Simulation summary

compound & symmetry & expt. & theory & result \\
\hline
MgFeCrO4 & Imma & - & r²SCAN+U & theoretical Eg (direct) 1.64 eV \\
barium palladium thorium telluride BaPdThTe₃ & Cmcm & - & r²SCAN+rVV10 & theoretical Eg (direct) 0.63 eV; theoretical band gap including spin-orbit coupling 0.49 eV \\
calcium yttrium gallium oxide CaYGa₃O₇ & Cmm2 & - & HSE06 & theoretical Eg (direct) 4.95 eV; theoretical band gap including spin-orbit coupling 4.95 eV \\
AgAuF4 & C2/c & - & HSE06 & theoretical Eg (direct) 3.18 eV; theoretical band gap including spin-orbit coupling 3.24 eV; theoretical minimum direct band gap with spin-orbit coupling 3.24 eV \\
cesium rubidium copper oxide CsRb₂CuO₂ & I4/mmm & - & HSE06 & theoretical Eg (direct) 2.84 eV; theoretical band gap including spin-orbit coupling 2.82 eV \\
cubic double perovskite Sr₂ZnWO₆ & - & - & HSE06 & theoretical Eg (direct) 4.62 eV; theoretical band gap including spin-orbit coupling 4.39 eV; theoretical minimum direct band gap with spin-orbit coupling 4.57 eV \\
potassium thallium bismuth iodide KTl₂BiI₆ & R3 & - & r²SCAN+rVV10 & theoretical Eg (direct) 2.94 eV; theoretical band gap including spin-orbit coupling 1.77 eV \\
Mg₂(SO₃)(SO₄) & P1̄ & - & HSE06 & theoretical Eg (direct) 6.74 eV; theoretical band gap including spin-orbit coupling 6.61 eV \\
Hg2PBr & Pmma & - & HSE06 & theoretical Eg (direct) 1.95 eV; theoretical band gap including spin-orbit coupling 1.98 eV; theoretical minimum direct band gap with spin-orbit coupling 2.01 eV \\
Cd3(BO3)(PO4) & Pna21 & - & r2SCAN & theoretical Eg (direct) 2.88 eV \\
C13H13NO & P-1 & - & HSE06 & theoretical Eg (direct) 4.51 eV; theoretical band gap including spin-orbit coupling 4.50 eV \\
defect chalcopyrite ZnGa₂Te₄ & I4̄ & band gap = 1.35 eV (defect chalcopyrite, 298 K, structure uncertain), band gap = 1.35 eV (defect chalcopyrite, 298 K, structure assignment uncertain) & GW (G₀W₀@r²SCAN) & theoretical Eg (direct) 2.22 eV; Z_VBM 0.78; QP weight at the CBM 0.79; theoretical band gap including spin-orbit coupling 1.81 eV; theoretical minimum direct band gap with spin-orbit coupling 1.94 eV \\